We ran PBEsol ΔSCF on r2SCAN+rVV10 geometries on a C atom (in a molecule with no bond to the surface; bonded to 3 C) of intact adsorbed benzaldehyde on TMS-functionalized α-cristobalite SiO2(101) with 2.4 O-TMS and 2.4 OH per nm² (adsorbed at a surface density of 0.61 × 10¹⁴ per cm²) (remark: its lab check passed, but had no case like this; one of several forms of this termination; at best metastable, as a reacted form is lower) and found that its core-level C 1s binding energy (from the vacuum level of the adsorbate-free surface, calibrated to one measured line) is 290.29 eV.
When a C atom (bonded to 3 H and N; one of 2 alike) of intact adsorbed SiH3(NMe2) on hydroxylated monoclinic HfO2(-111), with 2.3 terminal OH and 2.3 bridging OH per nm² (coverage 0.76 per nm²) is calculated with r2SCAN ΔSCF on r2SCAN+rVV10 geometries (remark: its lab check passed, but had no case like this), the core-level C 1s binding energy (from the vacuum level of the adsorbate-free surface, calibrated to one measured line) is 289.87 eV.
We ran HSE06 ΔSCF on r2SCAN+rVV10 geometries on a C atom (in C2H6N; bonded to 3 H and N; one of 2 alike) of the adsorbed product of the step SiH(NMe2)3 → SiH(NMe2)2* + NMe2* on bare w-ZnO(10-10) (adsorbed at a surface density of 0.75 × 10¹⁴ per cm²) (remark: its lab check passed, but had no case like this; the product may have lower forms) and found that its core-level C 1s binding energy (from the vacuum level of the adsorbate-free surface, calibrated to one measured line) is 290.14 eV.